Calculations on C1 Cd1 Hf2 [R3m, No. 160] with PET-OMAD-S (machine-learned potential) yield a bulk modulus of 110 GPa.

With PBEsol, we obtain for Ti3Pd [Pm-3n] a volume of 15.6 Å³ per atom.

Calculations on Ga1 In1 S1 Se2 [Cc, No. 9] with N12 yield a mean electronic relative permittivity of 5.271 and a long-wavelength refractive index (mean over directions) of 2.296.

With MACE-MPA-0 (machine-learned potential), we obtain for Al2 Cu1 W1 [I4/mmm, No. 139] a formation energy of 0.00 eV per atom.